First-principles data

* Co3CaAs8O16 (P2/m, #10): r2SCAN+U bulk modulus 59 GPa
* HfMgSm2O6 (P21/c, #14): r2SCAN bulk modulus 163 GPa
* Ga3InSe5 (C2, #5): r2SCAN+rVV10 bulk modulus 28 GPa
* CdCa2O3 (C2/m, #12): r2SCAN+rVV10 bulk modulus 130 GPa